Task: estimate the PBEsol result for Mg2Y2Cu2As3P in Cm (remark: without LO-TO splitting).
Answer: highest-frequency Γ mode without LO–TO splitting 343 cm-1

Task: estimate the HSE06 result for RbCdYF6 in P312, No. 149 (remark: without LO-TO splitting).
Answer: highest-frequency Γ mode without LO–TO splitting 449 cm-1

Task: estimate the r²SCAN result for ordered Si0.5Ge0.5O2 in P1, No. 1 (remark: without LO-TO splitting).
Answer: highest-frequency Γ mode without LO–TO splitting 1117 cm-1

Q: What does BLYP give for BaSr2CdTe4 in Cmmm, No. 65 (remark: without LO-TO splitting)?
A: The highest-frequency Γ mode without LO–TO splitting is 132 cm-1.

Q: What does r²SCAN give for Nb10SnPb in C2/m, No. 12 (remark: without LO-TO splitting)?
A: The highest-frequency Γ mode without LO–TO splitting is 241 cm-1.

Q: What does PBEsol give for BaMgSbH in P3m1 (remark: without LO-TO splitting)?
A: The highest-frequency Γ mode without LO–TO splitting is 932 cm-1.

Task: estimate the rVV10 result for AlBrI2 in Cm, No. 8 (remark: without LO-TO splitting).
Answer: highest-frequency Γ mode without LO–TO splitting 409 cm-1

Q: What does PBEsol give for Hf3ZrMo2N6 in P-6m2 (remark: without LO-TO splitting)?
A: The highest-frequency Γ mode without LO–TO splitting is 626 cm-1.

Task: estimate the GFN1-xTB (tight binding) result for hcp ruthenium (ε_[0001] = -1.5%, uniaxial) (remark: without LO-TO splitting).
Answer: highest-frequency Γ mode without LO–TO splitting 226 cm-1

Q: What does rev-vdW-DF2 give for zirconium trisulfide (ZrS3) in P21/m, No. 11 (remark: without LO-TO splitting)?
A: The highest-frequency Γ mode without LO–TO splitting is 503 cm-1.
In experiments on it, the highest zone-centre phonon is 529 cm⁻¹ (298 K, Ag mode, Raman).

Task: estimate the PBEsol result for BaSrPF in P4/nmm, No. 129 (remark: without LO-TO splitting).
Answer: highest-frequency Γ mode without LO–TO splitting 240 cm-1

Q: What does r²SCAN give for Cr2Ta2C3 in C2/m, No. 12 ((010) in-plane biaxial strain of +3%) (remark: without LO-TO splitting)?
A: The highest-frequency Γ mode without LO–TO splitting is 693 cm-1.